Computed values

With r2SCAN, we obtain for a Ga atom (bonded to 4 O; 2.79 Å from the defect) at an O vacancy holding two H (charge 0; as two H on metals; the missing O was bonded to 3 In and 1 Zn; nearest metals Zn at 1.9 Å, In at 2.2 Å, In at 2.2 Å, In at 2.3 Å and Ga at 3.1 Å) in amorphous InGaZnO4 (cooled at 3 K/ps) (remark: such values missed their lab check; a learned potential made the glass) a ⁷¹Ga quadrupole coupling constant (C_Q) of 14.9 MHz and an electric field gradient asymmetry parameter of 0.78.